(2×1)-reconstructed Si(100) carrying one Cl on every dimer atom, etch step (*Ge)2SiCl2 + Cl2(g) → (*Ge)SiCl3 + *GeCl (Cl2 breaking the Si-Ge back bond; once the site has reacted with 1 Cl2; Ge in place of three of the site's Si neighbours), 1.18 nm² cell | transition-state theory on rev-vdW-DF2//r2SCAN+rVV10 (remark: r2SCAN+rVV10 missed its lab check on barriers; a lower path may exist; includes the strain of a crowded layer) | log10 of the pseudo-first-order rate constant in s⁻¹ per free site, from the gas at 1 Torr and 25 °C: -4.7 | log10 of the pseudo-first-order rate constant in s⁻¹ per free site, from the gas at 1 Torr and 250 °C: -1.7 | log10 of the pseudo-first-order rate constant in s⁻¹ per free site, from the gas at 1 Torr and 600 °C: 0.0 | log10 of the first-order rate constant in s⁻¹ for reaction of the adsorbed reactant at 25 °C: 2.1 | log10 of the first-order rate constant in s⁻¹ for reaction of the adsorbed reactant at 250 °C: 6.2
a-SiO2 with 4.1 OH/nm², etch step (*O)2SiF2 + HF(g) → (*O)SiF3 + *OH (HF breaking the Si-O back bond, with a neighbouring group of the surface as the proton's relay; once the site has reacted with 1 HF), at a site where one Si atom starts bonded to F at 1.57, F at 1.57, O at 1.61, O at 1.61 Å, 1.45 nm² cell | transition-state theory on r2SCAN+rVV10 (remark: this method missed its lab check on barriers; a higher saddle may lie on the way; one patch of a glass that a learned potential made; one site of one small amorphous model; the surface is metastable, as it has a lower form) | log10 of the pseudo-first-order rate constant in s⁻¹ per free site, from the gas at 1 Torr and 250 °C: -8.2 | log10 of the pseudo-first-order rate constant in s⁻¹ per free site, from the gas at 1 Torr and 600 °C: -4.3 | log10 of the first-order rate constant in s⁻¹ for reaction of the adsorbed reactant at 25 °C: -18.6 | log10 of the first-order rate constant in s⁻¹ for reaction of the adsorbed reactant at 250 °C: -5.8 | log10 of the first-order rate constant in s⁻¹ for reaction of the adsorbed reactant at 600 °C: 1.0